| crystal | symmetry | case | method | remark | isotropic ⁶⁹Ga hyperfine coupling a [MHz] | axial ⁶⁹Ga hyperfine coupling b (A∥ = a + 2b) [MHz] |
|---|---|---|---|---|---|---|
| wurtzite gallium nitride | #186 | Co interstitial (Co$_{\mathrm{i}}$), charge +1, spin 1, about C3v symmetry, nucleus: Ga with 4 N at 1.86 to 2.06 Å and 1 Co at 2.26 Å, 2.26 Å from the atom with the most spin, mean of 3 alike | HSE06 | the isotropic part lacks core polarization | -26.4 | 1.11 |